Simulation summary

hexagonal Hf₄GaN₂ (space group P6₃/mmc) was studied in r2SCAN, where its density ρ equals 12.46 g/cm3, its decomposition energy ΔEd (compound minus competing phases) equals 70 meV atom⁻¹, its cohesive energy per atom equals 6.69 eV atom⁻¹ and its Fermi-level density of states equals 0.47 per eV per atom. Within r2SCAN, tetragonal Ba₂Ca₂As₂O (space group I4/mmm) is found to have a density ρ of 4.58 g/cm3, a decomposition energy ΔEd (compound minus competing phases) of -63 meV atom⁻¹ and a cohesive energy per atom of 4.37 eV atom⁻¹. tetragonal YNi₃Si₃ (space group I4/mmm) was studied in r2SCAN, where its density ρ equals 6.11 g/cm3, its decomposition energy ΔEd (compound minus competing phases) equals 3 meV atom⁻¹, its cohesive energy per atom equals 5.33 eV atom⁻¹ and its Fermi-level density of states equals 0.36 per eV per atom. Within r2SCAN, ZrMn2 (space group P63/mmc) is found to have a density ρ of 6.70 g/cm3, a decomposition energy ΔEd (compound minus competing phases) of -65 meV atom⁻¹, a cohesive energy per atom of 4.22 eV atom⁻¹ and a Fermi-level density of states of 0.49 per eV per atom. rhombohedral ordered Hf₀.₇₅Ti₀.₂₅N (space group R3̄m) was studied in PBEsol, where its density ρ equals 12.17 g/cm3, its decomposition energy ΔEd (compound minus competing phases) equals 33 meV atom⁻¹ and its Fermi-level density of states equals 0.32 per eV per atom. cubic Dy₄NiTl (space group F4̄3m) was studied in r2SCAN, where its density ρ equals 9.85 g/cm3 and its Fermi-level density of states equals 0.94 per eV per atom. Within r2SCAN, tetragonal Ti₃Te₂ (space group I4/mmm) is found to have a density ρ of 5.79 g/cm3, a decomposition energy ΔEd (compound minus competing phases) of 76 meV atom⁻¹, a cohesive energy per atom of 4.35 eV atom⁻¹ and a Fermi-level density of states of 0.64 per eV per atom. Within r2SCAN, antiperovskite Mn₃PdN is found to have a density ρ of 7.52 g/cm3, a decomposition energy ΔEd (compound minus competing phases) of -31 meV atom⁻¹, a cohesive energy per atom of 4.26 eV atom⁻¹ and a Fermi-level density of states of 0.39 per eV per atom. orthorhombic ScZnAl (space group Immm) was studied in r2SCAN, where its density ρ equals 4.29 g/cm3, its decomposition energy ΔEd (compound minus competing phases) equals 22 meV atom⁻¹ and its Fermi-level density of states equals 0.56 per eV per atom. Within r2SCAN, cubic Ca₃Sn (space group Pm3̄m) is found to have a density ρ of 3.18 g/cm3, a decomposition energy ΔEd (compound minus competing phases) of 53 meV atom⁻¹, a cohesive energy per atom of 2.90 eV atom⁻¹ and a Fermi-level density of states of 0.09 per eV per atom. Within r2SCAN, trigonal BiAlTeO₆ (space group P312) is found to have a density ρ of 6.81 g/cm3, a decomposition energy ΔEd (compound minus competing phases) of -12 meV atom⁻¹ and a cohesive energy per atom of 4.63 eV atom⁻¹. Within r2SCAN, rhombohedral Mg₂Pt₃Sn₂ (space group R3m) is found to have a density ρ of 11.21 g/cm3, a decomposition energy ΔEd (compound minus competing phases) of 43 meV atom⁻¹, a cohesive energy per atom of 4.54 eV atom⁻¹ and a Fermi-level density of states of 0.37 per eV per atom. LiAlTe2 (space group I-42d) was studied in r2SCAN, where its density ρ equals 3.98 g/cm3, its decomposition energy ΔEd (compound minus competing phases) equals -57 meV atom⁻¹ and its cohesive energy per atom equals 3.28 eV atom⁻¹. Within r2SCAN, Fe2IrSi (space group F-43m) is found to have a density ρ of 11.31 g/cm3, a decomposition energy ΔEd (compound minus competing phases) of 29 meV atom⁻¹, a cohesive energy per atom of 5.65 eV atom⁻¹ and a Fermi-level density of states of 0.41 per eV per atom. rhombohedral LiFe₆Ge₅ (space group R3̄m) was studied in r2SCAN, where its density ρ equals 7.28 g/cm3, its decomposition energy ΔEd (compound minus competing phases) equals 0 meV atom⁻¹, its cohesive energy per atom equals 4.18 eV atom⁻¹ and its Fermi-level density of states equals 0.41 per eV per atom. As measured, LiFe6Ge5 (monoclinic, C2/m) has a density of 7.16 g/cm³ (directly measured, not X-ray density). Within r2SCAN, D019 Fe3Ga (space group P63/mmc) is found to have a density ρ of 8.07 g/cm3, a decomposition energy ΔEd (compound minus competing phases) of 38 meV atom⁻¹, a cohesive energy per atom of 4.30 eV atom⁻¹ and a Fermi-level density of states of 0.49 per eV per atom.